Computed values

Compound  Space group  Case  Theory  Remark  Result  experiment
Sr2ZrTiO6  Amm2  at 6 GPa  PBEsol  doubtful  orientationally averaged effective hole mass (harmonic average) 1.317 m₀  -
AlB4N5  R3m  -2% biaxial strain parallel to (10-10)  PBE  -  orientationally averaged effective hole mass (harmonic average) 1.020 m₀  -
LiPS3  C2/m  -  PBE  doubtful  orientationally averaged effective hole mass (harmonic average) 1.130 m₀  -
Ba2PbHfO6  P4/mmm  -  WC  doubtful  orientationally averaged effective hole mass (harmonic average) 1.171 m₀  -
TiPtS4  C2/m  in the ZrPtS4 lattice  r2SCAN+rVV10  -  orientationally averaged effective hole mass (harmonic average) 0.920 m₀  -
HfGeSi2O8  P2/m  -  SCAN  -  orientationally averaged effective hole mass (harmonic average) 1.559 m₀  -
K2SeBr6  Fm-3m  -1% uniaxial strain along [110]  LDA  doubtful  orientationally averaged effective hole mass (harmonic average) 0.812 m₀  -
Pb2ZrTiO6  Cm  -  LDA+U  -  orientationally averaged effective hole mass (harmonic average) 0.527 m₀  -
HfZr3O8  P-4m2  -0.8% biaxial strain parallel to (001)  PBE  -  orientationally averaged effective hole mass (harmonic average) 1.255 m₀; strain energy Es 2.647 meV atom⁻¹; avg. in-plane stress (+ = tension) -4.436 GPa  -
Sc5AlN6  Cm  -  PBEsol  -  orientationally averaged effective hole mass (harmonic average) 0.360 m₀; isotropic shear modulus μ (Hill approximation) 71.96 GPa; modulus of elasticity (Hill average) 189.7 GPa; Voigt-Reuss-Hill Poisson ratio ν_VRH 0.318; longitudinal sound speed in the polycrystalline material 8.567 km s⁻¹  -
SnSi6Ge7  R3  -  PBEsol  -  orientationally averaged effective hole mass (harmonic average) 0.127 m₀  -
PtZrTiS6  -  freestanding sheet, under an in-plane biaxial strain of +3%  RPBE  -  orientationally averaged effective hole mass (harmonic average) 0.466 m₀  -
GaAlN2  Pmc2_1  uniaxial strain ε = -3% along [010]  PBE  -  orientationally averaged effective hole mass (harmonic average) 0.642 m₀; strain energy Es 9.382 meV atom⁻¹; axial stress under uniaxial loading (tensile positive) -8.779 GPa  -
SnGeSeTe  R3m  [0001], [1-100] shear strain component = +3.38%  PBE  doubtful: the gap is so narrow that the bands may be inverted  orientationally averaged effective hole mass (harmonic average) 0.116 m₀  -
NaLuS2  R-3m  [1-100], [11-20] shear strain component = +3.6%  PBEsol+D3  -  orientationally averaged effective hole mass (harmonic average) 0.497 m₀; strain energy Es 3.794 meV atom⁻¹; τ 1.733 GPa  -
Li4AgI5  R-3m  -  r2SCAN  -  orientationally averaged effective hole mass (harmonic average) 1.015 m₀  -
BaAl2B2O7  R32  -  PBEsol  doubtful  orientationally averaged effective hole mass (harmonic average) 4.487 m₀  -
SrCaZr2O6  P4/mmm  -  LDA  doubtful  orientationally averaged effective hole mass (harmonic average) 1.255 m₀  -
CdZnW2O8  P2  +3% biaxial strain parallel to (100)  PBE  doubtful  orientationally averaged effective hole mass (harmonic average) 1.196 m₀  -
MgGeO2  C2/m  -  vdW-DF-cx  -  orientationally averaged effective hole mass (harmonic average) 1.454 m₀  -
Ga5AlP6  P3m1  -  LDA  -  orientationally averaged effective hole mass (harmonic average) 0.248 m₀  -
GeSi5  Imm2  -  r2SCAN  -  orientationally averaged effective hole mass (harmonic average) 0.203 m₀  -
Ag2MgHgAs2S6  P1  -  r2SCAN  -  orientationally averaged effective hole mass (harmonic average) 1.135 m₀  -
YScGaN3  Imm2  -  LDA  doubtful  orientationally averaged effective hole mass (harmonic average) 0.454 m₀  -
KLaHf2O6  Pmm2  -  r2SCAN  doubtful  orientationally averaged effective hole mass (harmonic average) 2.056 m₀  -
SiO2  P6_222  +1.6% biaxial strain parallel to (10-10)  PBEsol  doubtful  orientationally averaged effective hole mass (harmonic average) 2.960 m₀  -
YAlO3  Imma  uniaxial strain ε = +1.5% along [001]  PBE  -  orientationally averaged effective hole mass (harmonic average) 0.982 m₀; strain energy Es 2.587 meV atom⁻¹; axial stress under uniaxial loading (tensile positive) 5.345 GPa  -
beta-Si3N4  P6_3/m  +2.25% biaxial strain parallel to (11-20)  PBE+D3  -  orientationally averaged effective hole mass (harmonic average) 1.014 m₀  -
SnGe2S3  Cm  -  optB86b-vdW  doubtful: the gap is so narrow that the bands may be inverted  orientationally averaged effective hole mass (harmonic average) 0.398 m₀  -
Ga2PBr  P-6m2  -  PBE  -  orientationally averaged effective hole mass (harmonic average) 0.867 m₀  -
TiO2  P3_221  uniaxial strain ε = -1.6% along [1-100]  GFN1-xTB (tight binding)  -  orientationally averaged effective hole mass (harmonic average) 2.649 m₀; strain energy Es 0.629 meV atom⁻¹; axial stress under uniaxial loading (tensile positive) -0.724 GPa  unstrained TiO2 (anatase, I41/amd): hole mass = 0.8 m_e
h-BN  P63/mmc  -2.25% biaxial strain in the (0001) plane  non-SCC DFTB+LJ (tight binding)  doubtful  orientationally averaged effective hole mass (harmonic average) 0.867 m₀  -